Simulation summary

NbAs in I41md, free-standing (100) nanofilm (thickness 0.69 nm), slab of 4 atomic layers, ordered H adlayer (2.4 atoms/nm²) on the top surface, 300 K, transport along [010] / DFT (r2SCAN) (remark: not checked against measurements; a slightly lower magnetic state may exist) / Sharvin conductance per unit width: 3.25 G₀/nm / specific ballistic conductance Gb/A: 0.363 ×10¹⁵ S/m² / specific ballistic conductance (G/A) divided by its bulk value: 7.20 / σ/σ_bulk in the constant relaxation time approximation with τ = τ_bulk: 3.28
clean InN (10-10), reaction SiH4(g) → SiH3* + H* (dissociative adsorption; SiH3 goes to the N atom and H to the In atom) at two bonded surface atoms (bare In and bare N), 1.61 nm² supercell / transition-state theory on rev-vdW-DF2//r2SCAN+rVV10 (remark: r2SCAN+rVV10 missed its lab check on barriers) / log10 of the number of barrier crossings per second per free site from the gas at 1 Torr, 400 °C: 3.6 / log10 of the number of barrier crossings per second per free site from the gas at 1 Torr, 550 °C: 3.5 / log10 of the number of barrier crossings per second per free site from the gas at 1 Torr, 700 °C: 3.5 / log k (base 10, s⁻¹) referenced to the adsorbed state, T = 400 °C: 10.5 / log k (base 10, s⁻¹) referenced to the adsorbed state, T = 550 °C: 10.8 / log k (base 10, s⁻¹) referenced to the adsorbed state, T = 700 °C: 11.0
bare W(110) slab, reaction Hf(NMe2)4 → C8H23HfN4* + H* (by C-H scission; Hf(NMe2)4 = tetrakis(dimethylamido)hafnium) at a full inhibitor layer of hexamethyldisilazane (bound by SiMe3(NHSiMe3) → Si2C6H18N* + ½ H2; 2.0 per nm²), less one molecule per cell,, 1.48 nm² supercell, gas pressure 10 Pa / transition-state theory on r2SCAN+rVV10 (remark: not checked against measurements; other bonds change too; with estimated vibrations) / log10 kr (reverse reaction, kr in s⁻¹) at 250 °C: 0.6 / log10 of the reaction probability at 250 °C: 0.0
the gas-phase dissociative ionization e⁻ + InCl(NH3) → InCl + NH3⁺ + 2 e⁻ / PBE0-D3(BJ)//ωB97X-D3(BJ) (remark: not checked against measurements) / thermochemical threshold at 0 K: 10.47 eV
Mo adatom on free-standing single-layer 1H-MoS2 under 4% biaxial tensile strain, with one S vacancy in the top face and one in the bottom face as close as possible / HSE06+rVV10 on r2SCAN+rVV10 geometries (remark: not checked against measurements; assumes that the spin changes freely; leaving the opening costs more) / activation energy for penetration of the sheet from the site where it lands: 1.28 eV / cross-layer diffusion barrier from the global-minimum site: 1.23 eV
bare cubic TaN(100), distorted, surface Ta atom (bonded to 5 N, and to N of the adsorbate; 0.6 Å below the adsorbate-free surface's top heavy atom) beside intact adsorbed SiMe3(NHSiMe3), coverage 0.65 per nm² / RPBE ΔSCF on r2SCAN+rVV10 geometries (remark: its lab check passed, but had no case like this; the thin slab distorts; the surface is metastable, as it has a lower form; the slab is probably too thin, so it may be 0.4 eV off; its calibration, in a metal, may not carry over; at best metastable, as a reacted form is lower) / Ta 4f7/2 core-electron binding energy (CEBE) from EF on a scale anchored to one measured line: 23.90 eV
regular Si-N bond near the interface of Si3N4 on Si(001), 0.5 Å into the Si from interface 1, total charge 0, reaction: Si-N + H2 → Si-H + H-N / HISS (remark: one path at one site in one model; not checked against measurements) / forward activation energy: 1.59 eV / ETS − EFS: 1.86 eV / reaction energy (negative = exothermic): -0.27 eV
the reaction CH2OH* → HCHO* + H* on Al/Rh-terminated RhAl(110) / RPBE//rev-vdW-DF2 (remark: not checked against measurements) / ΔEr (each adsorbed species calculated separately): -0.21 eV
C2F6 adsorbed on the α-cristobalite SiO2 (101) surface (4.9 single silanols nm⁻²), intact molecule, surface coverage 0.61 nm^-2 / r2SCAN+rVV10 / q_ads (Bader, net): -0.02 e / vacuum level shift upon adsorption: -0.01 eV
delta-Ga in R-3m, DFT-r2SCAN optimised crystal structure / LAK / mean Fermi velocity vF: 10.3 ×10⁵ m/s
aqueous hydrolysis of the Si-N bond of SiF3-NHSiH3 (Si3N4 cluster model) assisted by ethylenediamine (EDA), 1 M etchant, 3 more waters treated explicitly, associative channel / ωB97M-V/SMD//B3LYP-D4 (remark: this method missed its lab check) / ΔG of the reactant complex vs. separated reactants (25 °C): 22.8 kJ/mol / free energy of intermediate 1 (adduct) at 25 °C with respect to the separated reactants: -1.2 kJ/mol / free energy at 25 °C of the second activated complex (2 hydrogen transfers) relative to the sum of the individual reactant free energies: -0.7 kJ/mol / Gibbs free energy change from the separated reactants to the second intermediate, an adduct, at 25 °C: -56.5 kJ/mol / Gibbs free energy of TS3 (H transfer) relative to the separated reactants at 25 °C: -7.4 kJ/mol / Gibbs energy ΔG at 25 °C of the third intermediate (an adduct) referenced to infinitely separated reactants: -21.7 kJ/mol
gaseous Cu(allyl), name: (allyl)copper / ωB97M-V without VV10//ωB97X-D3(BJ) (remark: not checked against measurements) / electronic contribution to the mean static polarizability: 11.3 Å3
hexagonal La2O3 in P-3m1, interstitial H, in its lowest form at each charge / DFT (r2SCAN) (remark: not checked against measurements) / ε(+1/−1) − Ev: 2.55 eV / pressure derivative of the (+1/-1) level position above the valence-band maximum: -10 meV/GPa / pressure coefficient of EC − ε(+1/-1): 12 meV/GPa
one Ni atom adsorbed on 4% biaxially tensile-strained free-standing monolayer h-BN with a single B vacancy / rev-vdW-DF2 on r2SCAN+rVV10 geometries (remark: the same calculation in r2SCAN+rVV10 missed its lab check) / adsorption energy at the most stable site, relative to the isolated atom (positive = bound): 8.25 eV / ETS − E_free atom for penetration through the sheet: -7.80 eV / energy at the most stable site relative to an adatom on the pristine sheet: -6.86 eV / relative energy of the pass-through transition state (zero: adatom on pristine sheet): -6.41 eV
As + Cd system (two neutral atoms in free space), lowest-lying state found, central collision (b = 0), energy in the centre-of-mass frame / scalar-relativistic PBE0 (remark: not checked against measurements) / minimum approach distance at an energy of 1 eV: 2.122 Å / minimum approach distance at an energy of 3 eV: 1.911 Å / minimum approach distance at an energy of 10 eV: 1.653 Å / minimum approach distance at an energy of 30 eV: 1.397 Å / minimum approach distance at an energy of 100 eV: 1.124 Å / minimum approach distance at an energy of 300 eV: 0.893 Å
bare Ru(0001) slab, reaction [C5H7O2]* + Ru(tmm)(CO)3 → [C5H7O2]Ru(tmm)(CO)2* + CO (Ru(tmm)(CO)3 = tricarbonyl(trimethylenemethane)ruthenium) at a full inhibitor layer of acetylacetone (enol) (bound by Hacac → C5H7O2* + ½ H2; 2.5 per nm²), less one molecule per cell,, surface cell area 1.57 nm² / optB88-vdW//r2SCAN+rVV10 (remark: not checked against measurements; other bonds change too) / reaction energy to the adsorbed products, relative to the separated reactants: -0.44 eV / ΔEr for non-interacting reactants going to non-interacting products: 0.14 eV
gas-phase dissociative ionization e⁻ + Ru(CO)4(PMe3) → Ru(CO)3(PMe3)⁺ + CO + 2 e⁻ / PBE0-D3(BJ)//ωB97X-D3(BJ) (remark: not checked against measurements) / thermochemical threshold at 0 K: 8.10 eV
amorphous In-Zn oxide (In:Zn = 1:2), In atom (bonded to 6 O; 3.49 Å from the defect) at interstitial H (charge -1; as a hydroxyl; nearest metals Zn at 2.5 Å, Zn at 2.5 Å, Zn at 2.6 Å, Zn at 2.6 Å and In at 2.7 Å) / LAK on r2SCAN geometries (remark: such values missed their lab check, which had only other elements; a learned potential made the glass; it may ionize in a larger cell; metals trap two of the electrons, and in HSE06 such forms are almost never as stable as charge +1) / QCC C_Q for In-115: 283 MHz
(0001) LaF3, reaction La* + 3 F* + Ga(NMe2)3(g) → La vacancy + LaF2(NMe2)(g) + GaF(NMe2)2(g) at a top La atom (originally bonded to 9 F), 1.33 nm² supercell / HSE06-D3(BJ)//r2SCAN+rVV10 (remark: r2SCAN+rVV10 missed its lab check on which materials etch) / overall reaction energy, normalised to the number of atoms removed: 6.62 eV
the aqueous cleavage of the Si-Si bond of SiH3-SiH3 (a cluster model of silicon) by acid hydrolysis with H3O⁺, 3 further explicit waters, etchant at 1 mol/L, direct path with no adduct / DLPNO-CCSD(T)/CBS//B3LYP-D4 plus ωB97M-V/SMD solvation (remark: this method missed its lab check; probably too high, as the hydronium must stay beside the bond) / ΔG of the reactant complex vs. separated reactants (25 °C): 34.9 kJ/mol / ΔG‡ relative to separated reactants (Si-O forming, Si-Si breaking, 2 H transfers, 25 °C): 184.8 kJ/mol / Gibbs free energy of the product complex relative to the separated reactants at 25 °C: -25.7 kJ/mol
PtSi in Pnma, free-standing wire, 0.57 nm across and running along [010],, 6 atoms per unit cell, composition Pt3Si3, T = 300 K, transport along the wire axis / PBEsol + non-self-consistent spin-orbit coupling on rescaled r2SCAN geometries (remark: not checked against measurements; run without spin, though it may be magnetic) / ballistic conductance G with a rigid -0.2 eV shift of the Fermi level: 2.97 G₀ / ballistic conductance G with a rigid -0.1 eV shift of the Fermi level: 3.36 G₀ / ballistic conductance G with a rigid +0.1 eV shift of the Fermi level: 2.13 G₀ / ballistic conductance G with a rigid +0.2 eV shift of the Fermi level: 1.82 G₀
the transition state of the gas-phase protolysis SiH2I2 + CH3OH → SiHI2OCH3 + H2, singlet path / ωB97X-D3(BJ) / hydrogen–hydrogen separation in the developing bond: 1.13 Å / MBO of the forming H–H bond: 0.35
gas-phase dissociation SiF3(OiPr) → SiF3 + OiPr / CCSD(T)//ωB97X-D3(BJ) (remark: not checked against measurements) / bond dissociation energy (BDE) at 0 K: 5.58 eV
gas-phase oxidative addition Ru(chd)(CO)2 + NH3 → RuH(NH2)(chd)(CO)2, chd: 1,3-cyclohexadiene / PW6B95-D3(BJ)//ωB97X-D3(BJ) (remark: the same calculation in ωB97M-V missed its lab check on activation energies; part of the path wasn't followed, so the barrier may be higher) / ΔH‡(298 K) relative to separated reactants on the singlet surface: 105.1 kJ/mol
amorphous SiOₓ with x = 1.75 (modelled as Si40O70), one H2O molecule / r2SCAN+rVV10 (remark: not checked against measurements; the glass is a bond-switching model) / ΔE_sol (free gas → lowest-energy site, negative if exothermic, median over 5 cells): -0.63 eV / median of the minimum-energy-site solution energies of 5 cells (ZPVE included, free gas as reference, negative means bound): -0.54 eV
rock salt Ga0.75Sc0.25N with Lu on 8.33% of the cation sites, stress-free, one quasi-random Ga32Sc12Lu4N48 cell / r2SCAN+rVV10 (remark: not checked against measurements) / a lattice parameter: 4.341 Å
zinc-blende SiGe in F-43m, Ta_Si defect, atomically ordered alloy, global-minimum geometry for each charge state q / hybrid DFT (HSE06) (remark: not checked against measurements) / algebraically smallest eigenvalue of Pij, the elastic dipole tensor, in the 0 charge state (positive if the crystal expands): 4.9 eV / P2 (q = 0), elastic dipole tensor eigenvalue with P1 ≤ P2 ≤ P3 (positive for expansion): 4.9 eV / largest principal value of the elastic dipole tensor in charge state 0 (positive for lattice expansion): 7.8 eV
α-Al2O3, Mg_Al defect, most favourable atomic arrangement for each defect charge / DD-r2SCAN (remark: the supercell may bias an open shell's anisotropy; not checked against measurements) / ∂E^f/∂ε_biax, (001) plane, tensile ε > 0, q = +1, EF = VBM: -124 meV/% / dE_f/dε for uniaxial stress ∥ [100] (ε > 0 in tension, q = +1, EF = E_VBM, min. over orientations): -72 meV/% / formation energy change per unit tensile strain under [100] uniaxial stress, highest value over orientations, q = +1, EF at the valence band maximum: -13 meV/%
amorphous indium zinc oxide with an atomic In:Zn ratio of 1:5, O atom (bonded to 3 In and 2 Zn; to 2 In and 2 Zn without the defect; 2.45 Å from the defect) at interstitial H (charge -1; as H on metal; nearest metals Zn at 1.7 Å, Zn at 1.9 Å, In at 2.5 Å, Zn at 2.6 Å and Zn at 2.7 Å) / HSE06 on r2SCAN geometries (remark: such values missed their lab check; a learned potential made the glass; usually not the lowest form at this charge; the sign means little, as η is near 1) / nuclear quadrupole coupling constant C_Q of ¹⁷O: 2.58 MHz
β-Si3N4, Li_i defect, defects of charge +1 at 1×10²⁰ cm⁻³, no scattering by free electrons or holes, mean over crystal directions / HSE06 (partly with r2SCAN force constants) + T-matrix and Boltzmann transport (remark: the same calculation in r2SCAN missed its lab check on dopants that give free carriers; the defect's scattering is probably a little low; this method makes the pure crystal's conductivity far too high; a defect's relative effect may be much too large; rough, as an atom is too loosely held to be harmonic) / suppression of the phonon thermal conductivity at 300 K: 14 %
amorphous HfO2 with 6.7×10¹⁴ OH/cm², reaction O-H* + Hf(MeCp)2Me2 → O-Hf(MeCp)2Me* + CH4 (Hf(MeCp)2Me2 = dimethylbis(methylcyclopentadienyl)hafnium), 1.19 nm² supercell, gas pressure 10 Pa / transition-state theory on HSE06-D3(BJ)//r2SCAN+rVV10 (remark: r2SCAN+rVV10 missed its lab check on sticking probabilities; a higher saddle may lie on the way; an approximate top, which may be no true saddle; crowded by its periodic images; one patch of a glass that a learned potential made) / log10 of the site-normalised net rate (s⁻¹) at 150 °C, parallel reactions not considered: -1.1 / log10 of the site-normalised net rate (s⁻¹) at 250 °C, parallel reactions not considered: 1.2 / log10 of the site-normalised net rate (s⁻¹) at 350 °C, parallel reactions not considered: 1.6 / log10 of the site-normalised net rate (s⁻¹) at 450 °C, parallel reactions not considered: 1.0
a single Mo adatom on Co(0001) under 1.5% of biaxial tension / RPBE (remark: the same calculation in r2SCAN+rVV10 missed its lab check on metal adatoms; functionals disagree on its spin) / Ead, free-atom reference (negative for exothermic adsorption): -3.447 eV